DFT results

According to r2SCAN+rVV10, an MFM capacitor at 0 V (ferroelectric: tetragonal P4mm PbZr<sub>0.5</sub>Ti<sub>0.5</sub>O<sub>3</sub> (001), both electrodes: Cr (001)) (17 cation planes thick, ending in (Zr,Ti)O2, ordered alloy, bcc Cr strained to fit the film, abrupt single-domain model, planes counted from the interface that the polarization points away from) (remark: not checked against measurements) has a g(E<sub>F</sub>) for cation layer 1 of 0.14 per eV per cation, a g(E<sub>F</sub>) for cation layer 2 of 0.0043 per eV per cation, a g(E<sub>F</sub>) for cation layer 3 of 0.0053 per eV per cation, a g(E<sub>F</sub>) for cation layer 4 of 0.00013 per eV per cation, a g(E<sub>F</sub>) for cation layer 5 of 0.00021 per eV per cation and a g(E<sub>F</sub>) for cation layer 6 of 5.3e-06 per eV per cation.
At the PBEsol (partly with r2SCAN force constants) + T-matrix and Boltzmann transport level, an interstitial cobalt atom in 3C-SiC [F-43m] (q = -1, defect density 1×10²⁰ cm⁻³, without phonon-carrier scattering) (remark: the same calculation in r2SCAN missed its lab check on dopants that give free carriers; the defect's scattering is probably a little low; may not be converged in the phonon mesh) shows a lattice thermal conductivity at 300 K with defect scattering from force-constant changes only (defect mass neglected) of 340 W/(m K).
At the r2SCAN + harmonic transition-state theory level, B migration by the interstitial mechanism in PtAl2 [Fm-3m] (at rest B takes a site of Pt and pushes that atom out, under 1 bar each of B2H6 and H2, as if the solution stayed dilute and no compound formed) (remark: not checked against measurements; the lowest interstitial has a host atom off its site, which may take a high barrier to reach; in the undisturbed crystal it would dissolve less, bind to vacancies much more strongly and perhaps move faster; reaching this path from the most stable site may cost more) shows a log₁₀ of the permeability Φ (atoms m⁻¹ s⁻¹) at 100 °C of -9.5 and a log₁₀ of the permeability Φ (atoms m⁻¹ s⁻¹) at 400 °C of 7.3.
At the DFT (r2SCAN) level, amorphous HfO<sub>2</sub> with one added Hf atom (q = +4 e, averaged over the simulation cells) (remark: not checked against measurements; a learned potential made the glass; a lower path may be missing; the glass settles at the lowest site, which raises the barrier) shows an overall barrier to travel 10 Å from the most stable position of 5.14 eV.
At the DFT (r2SCAN) level, a Ga atom (bonded to 4 O; 3.28 Å from the defect) at an O vacancy holding one H (charge -1; as H on metal; the missing O was bonded to 1 In, 1 Ga and 1 Zn; nearest metals Ga at 1.5 Å, Zn at 1.7 Å, In at 2.3 Å, Zn at 3.0 Å and Zn at 3.3 Å) in amorphous InGaZnO4 of low density (5.24 g/cm³) (remark: such values missed their lab check; a learned potential made the glass; it may ionize in a larger cell; metals trap two of the electrons, and in HSE06 such forms are almost never as stable as charge +1; the sign means little, as η is near 1) shows a ⁷¹Ga QCC (C_Q) of 10.4 MHz and an electric-field-gradient (EFG) asymmetry η of 0.94.
At the DFT (r2SCAN) level, an In atom (bonded to 5 O; to 4 O without the defect; 3.97 Å from the defect) at an O vacancy with one H 4.4 Å away (charge +1; as H on metal; the missing O was bonded to 1 In and 2 Ga; the metals nearest to the vacant site are Ga at 2.1 Å, Ga at 2.5 Å, In at 2.7 Å, In at 3.1 Å and Ga at 3.2 Å) in a-InGaO (In:Ga = 2:1) (remark: not checked against measurements; a learned potential made the glass; without the cell's charged background, about 0.2 eV higher per unit of positive charge; with the core hole its sign may differ) shows an In 1s binding energy shift in the initial-state approximation, relative to the In mean in the pristine film of 0.21 eV and an initial-state In 1s core-level shift (CLS) from the same atom's binding energy in the pristine structure of 0.13 eV.
According to r2SCAN molecular dynamics, the recoil ejection of H from the surface of Si(110) with an on-top H monolayer (one per top Si) plus an additional 2.4 HF per nm² (one trajectory with 3.897 eV imparted along the outward normal to H lying 0.70 Å below the uppermost atom and held to the surface by 1 H-Si bond, 1.25 nm² surface cell at 0 K) has a vertical rise Δz of H at 2.07 fs of 0.53 angstrom, a vertical rise Δz of H at 4.71 fs of 1.05 angstrom, a vertical rise Δz of H at 8.57 fs of 1.56 angstrom and a vertical rise Δz of H at 13.94 fs of 2.04 angstrom.
At the DFT (r2SCAN) level, N on O's site near the interface of amorphous SiO2 on amorphous InGaZnO4 (6.5 Å into the amorphous InGaZnO4 from interface 1, at a site bonded to 1 Ga + 1 In + 1 Zn) (remark: one site in one model; the glass itself may hold the carrier; includes a wider rearrangement of the stack; not converged with the cell's size; an unsure charge correction; the same calculation in HSE06 missed its lab check) shows a defect level (+4/-1) above E<sub>V</sub> of a-InGaZnO<sub>4</sub> of 1.23 eV.
At the hybrid DFT (HSE06) level, an interstitial iron atom in α-quartz GeO<sub>2</sub> (in the most stable geometry along its diffusion pathway) (remark: the supercell may bias an open shell's anisotropy; not checked against measurements) shows a minimum principal component of the elastic dipole tensor, charge state +3, Fermi level at the valence band maximum (positive for expansion) of -5.5 eV, a P<sub>2</sub> (principal elastic dipole components ordered P<sub>1</sub> ≤ P<sub>2</sub> ≤ P<sub>3</sub>, positive = expansive), q = +3, E<sub>F</sub> = E<sub>VBM</sub> of -1.4 eV and an elastic dipole tensor, max. principal value (q = +3, E<sub>F</sub> at VBM, > 0 for expansion) of 0.3 eV.
At the rev-vdW-DF2 level, the reaction Mo(CO)6(g) + 2 SiH3N(CH3)2(g) → MoSi2(s) + 2 CH3NCH2(g) + 6 CO(g) + 4 H2(g) (remark: this method missed its lab check, putting depositions too far uphill) shows a reaction energy (electronic) of 6.24 eV, a Gibbs free energy of reaction at 200 °C and 1 bar partial pressure of each gas of -0.21 eV, a Gibbs free energy of reaction at 300 °C and 1 bar partial pressure of each gas of -1.38 eV and a Gibbs free energy of reaction at 400 °C and 1 bar partial pressure of each gas of -2.56 eV.
According to PBEsol on r2SCAN geometries, yttrium diffusion via vacancies in hexagonal Ti<sub>2</sub>AlN [P6<sub>3</sub>/mmc] (substitutional on the Al site, paired with V_Al) (remark: not checked against measurements) has a solute–vacancy binding energy (positive = attractive) of 0.42 eV.
At the HISS level, a C adatom sitting over a second-layer C, with a dangling bond and three Si back-bonds, near the SiO<sub>2</sub> interface on polar 4H-SiC faces (0.5 Å into the amorphous SiO2 from interface 1, the Si face, (0001), of 4H-SiC against SiO2, total charge 0, reaction: among the atoms of C• + H2O, a step that breaks Si-C and O-H and forms C-H) (remark: one path at one site in one model; a more direct path may be much lower; not checked against measurements) shows an apparent activation energy relative to the separated neutral dangling bond and gas-phase H<sub>2</sub>O of 0.11 eV.